Formula & Case & Theory & Remark & Result \\
\hline
α-cristobalite SiO2(101) with 4.9 Si-H per nm² & reaction Si-H* + RuO4 → Si-(RuO4·H)*, 1.63 nm² cell, gas at 10 Pa & transition-state theory on HSE06-D3(BJ)//r²SCAN+rVV10 & r2SCAN+rVV10 missed its lab check on sticking probabilities; a lower, reacted state exists & log10 of the net rate per site in s⁻¹, ignoring competing reactions (150 °C) 0.1; log10 of the net rate per site in s⁻¹, ignoring competing reactions (250 °C) 0.3; log10 of the net rate per site in s⁻¹, ignoring competing reactions (350 °C) 0.4; log10 of the net rate per site in s⁻¹, ignoring competing reactions (450 °C) 0.5 \\
β-Si3N4(0001) with 6.0 OH and 6.0 NH per nm², carrying the product of Mo(cht)(CO)3 → Mo(cht)(CO)2* + CO & H2 adsorbed, 1.50 nm² cell & transition-state theory on ωB97M-V//r²SCAN+rVV10 & not checked against measurements; the precursor's own reaction is doubtful; the slab has a lower form & log10 of the rate constant of molecular desorption in s⁻¹ (150 °C) 12.7; log10 of the rate constant of molecular desorption in s⁻¹ (250 °C) 12.7; log10 of the rate constant of molecular desorption in s⁻¹ (350 °C) 12.7; log10 of the rate constant of molecular desorption in s⁻¹ (450 °C) 12.7 \\
pristine Ru(0001) & reaction Co(CO)3(NO) → Co(CO)3(NO)* (between the inhibitors) at a full inhibitor layer of (dimethylamino)trimethylsilane (bound by SiMe3(NMe2) → SiC5H14N* + ½ H2; 1.9 per nm²), 1.57 nm² cell, gas at 10 Pa & transition-state theory on rev-vdW-DF2//r²SCAN+rVV10 & not checked against measurements; from a constrained structure, not a true saddle; the inhibitors move aside, over an unknown barrier; the top may be a constrained point on the way into the layer; with estimated vibrations & log10 of the net rate per site in s⁻¹, ignoring competing reactions (150 °C) -8.9; log10 of the net rate per site in s⁻¹, ignoring competing reactions (250 °C) -7.4; log10 of the net rate per site in s⁻¹, ignoring competing reactions (350 °C) -6.3 \\
amorphous HfO$_{2}$ with 6.7 OH/nm² & reaction [C2H2N3]* + HfCp(NMe2)3 → NMe2* + [C2H2N3]Hf(C5H5)(NMe2)2* (HfCp(NMe2)3 = (cyclopentadienyl)tris(dimethylamido)hafnium) at a full inhibitor layer of 1,2,4-triazole (bound by triazole + OH* → C2H2N3* + H2O; 4.2 per nm²), less one molecule per cell,, 1.19 nm² cell & r²SCAN+rVV10 & an unconfirmed saddle; one patch of a glass that a learned potential made & reacting Hf-N distance at the transition state (shortest of 4) 2.26 Å; reacting Hf-N distance at the transition state (longest of 4) 3.84 Å \\
pristine Mo(110) & H2 adsorbed on a full inhibitor layer of benzenethiol (bound by PhSH → C6H5S* + ½ H2; 2.0 per nm²), 1.54 nm² cell & r²SCAN+rVV10 & this method missed its lab check on layers' densities and losses; includes a rearrangement of the surface & molecular adsorption energy (negative if bound) -0.28 eV \\
Si$_{0.5}$Ge$_{0.5}$(100) with Si–Ge dimers each carrying OH on the Si and H on the Ge, the OH alternating sides along the row & reaction Ge-H* + Ru(EtCp)2 → Ge-Ru(EtCp)* + EtCpH (Ru(EtCp)2 = bis(ethylcyclopentadienyl)ruthenium), 1.22 nm² cell & rev-vdW-DF2//r²SCAN+rVV10 & r2SCAN+rVV10 missed its lab check on barriers; a lower path may exist; crowded by its periodic images; one random arrangement of the alloy & activation barrier (from the adsorbed state) 1.90 eV; transition-state energy (relative to the separated reactants) 1.00 eV \\
wurtzite CoO(0001) with 5.7 bridging OH per nm² (a model of cobalt's native oxide) & reaction O-H* + HfCp2Me2 → O-Hf(C5H5)Me2* + CpH (HfCp2Me2 = bis(cyclopentadienyl)dimethylhafnium), 1.40 nm² cell & HSE06-D3(BJ)//r²SCAN+rVV10 & not checked against measurements & reaction energy (from the separated reactants to the adsorbed products) -1.18 eV; reaction energy (from the separated reactants to the separated products) -0.72 eV; desorption energy of the gaseous product 0.46 eV \\
amorphous Ta2O5 with 4.7 OH per nm², carrying the product of O-H* + Ru(acac)3 → O-Ru(acac)2* + Hacac & reaction Ru(acac)2* + H2 → RuH(acac)* + Hacac, 1.27 nm² cell, gas at 10 Pa & transition-state theory on HSE06-D3(BJ)//r²SCAN+rVV10 & not checked against measurements; a higher saddle may lie on the way; an unconfirmed saddle; from a constrained structure, not a true saddle; one patch of a glass that a learned potential made; the slab has a lower form & Arrhenius activation energy of the reaction from the adsorbed state (250 °C) 1.36 eV; log10 of the rate constant of the reaction from the adsorbed state in s⁻¹ (250 °C) -0.4; log10 of the reverse rate constant in s⁻¹ (250 °C) 12.1 \\
pristine W(110) & reaction ZrCp(NMe2)3 → Zr(C5H5)(NMe2)2* + NMe2* (ZrCp(NMe2)3 = (cyclopentadienyl)tris(dimethylamido)zirconium) at a full inhibitor layer of (dimethylamino)trimethylsilane (bound by SiMe3(NMe2) → SiC5H14N* + ½ H2; 2.0 per nm²), 1.48 nm² cell & r²SCAN+rVV10 & an unconfirmed saddle; the inhibitors move aside, over an unknown barrier & Bader charge of the reacting W atom at the transition state 0.25 e; Bader charge of the reacting Zr atom at the transition state 2.17 e; Bader charge of the reacting N atom at the transition state -1.18 e \\
hydroxylated rutile SnO$_{2}$(110), with 4.7 terminal OH and 4.7 bridging OH per nm² & reaction O-H* + MoO2Cl2 → O-MoOCl2(OH)*, 1.29 nm² cell & optB88-vdW//r²SCAN+rVV10 & not checked against measurements; other bonds change too; sensitive to the slab's thickness; the product is barely a minimum & reaction energy (from the separated reactants to the adsorbed products) -0.70 eV \\
clean distorted cubic-phase TaN(100) & reaction [C5H14NSi]* + HfCl4 → Cl* + [C5H14NSi]HfCl3* at a full inhibitor layer of (dimethylamino)trimethylsilane (bound by SiMe3(NMe2) → SiC5H14N* + ½ H2; 1.9 per nm²), 1.54 nm² cell, gas at 10 Pa & transition-state theory on rev-vdW-DF2//r²SCAN+rVV10 & not checked against measurements; an upper limit; from a constrained structure, not a true saddle; its electronic state is in doubt; other bonds change too; the final products' energy is unknown; the ideal slab's distortion is peculiar to this cell; the true top may be higher; with estimated vibrations & log10 of the net rate per site in s⁻¹, ignoring competing reactions (150 °C) -33.3; log10 of the net rate per site in s⁻¹, ignoring competing reactions (250 °C) -24.4; log10 of the net rate per site in s⁻¹, ignoring competing reactions (350 °C) -18.4 \\
amorphous WO3 with 4.1 OH per nm² (a model of tungsten's native oxide) & reaction Mo(cht)(CO)3 → Mo(cht)(CO)2* + CO (Mo(cht)(CO)3 = tricarbonyl(cycloheptatriene)molybdenum), 1.46 nm² cell & r²SCAN+rVV10 & one patch of a glass that a learned potential made & length of the new Mo-O bond in the product 2.20 Å \\
clean TiSi$_{2}$(001) with the C54 structure & tetrakis(dimethylamido)hafnium adsorbed on a full inhibitor layer of ethanol (bound by EtOH → C2H5O* + H*; 5.1 per nm²), 1.57 nm² cell & r²SCAN+rVV10 & the slab has a lower form & shortest distance from the molecule's Hf to an inhibitor's H 3.30 Å; height of the precursor's Hf above the undisturbed layer's top heavy atom 3.8 Å; net Bader charge of the adsorbed molecule 0.01 e \\
pristine Cu(111) & bis(ethylcyclopentadienyl)ruthenium adsorbed on a full inhibitor layer of imidazole (bound by imidazole → C3H3N2* + ½ H2; 6.1 per nm²), less one molecule per cell,, 1.48 nm² cell & transition-state theory on optB88-vdW//r²SCAN+rVV10 & not checked against measurements; with estimated vibrations & Arrhenius activation energy of molecular desorption (250 °C) 0.76 eV; log10 of the rate constant of molecular desorption in s⁻¹ (150 °C) 9.2; log10 of the rate constant of molecular desorption in s⁻¹ (250 °C) 11.0; log10 of the rate constant of molecular desorption in s⁻¹ (350 °C) 12.1 \\
TiN(111) with a full monolayer of O at the next-layer N lattice sites and 1/3 ML H bonded to O & reaction Ru(cymene)(chd) → C16H21Ru* + H* (by C-H scission; Ru(cymene)(chd) = (1,3-cyclohexadiene)(p-cymene)ruthenium), 0.93 nm² cell, gas at 10 Pa & transition-state theory on r²SCAN+rVV10 & this method missed its lab check on sticking probabilities; crowded by its periodic images; with estimated vibrations & log10 of the prefactor of the reaction from the adsorbed state in s⁻¹ (250 °C) 13.1; log10 of the rate constant of the reaction from the adsorbed state in s⁻¹ (250 °C) -16.4 \\
hydroxylated hexagonal La2O3(0001), with 10.0 OH per nm² & HfCl4 adsorbed on a full inhibitor layer of aniline (bound by aniline + OH* → C6H6N* + H2O; 3.3 per nm²), less one molecule per cell,, 1.20 nm² cell, gas at 10 Pa & transition-state theory on r²SCAN+rVV10 & not checked against measurements; the slab has a lower form; the surface has many forms, and lower ones may exist; with estimated vibrations & log10 of the equilibrium fractional coverage by the intact molecule, ignoring reactions (250 °C) 0.0 \\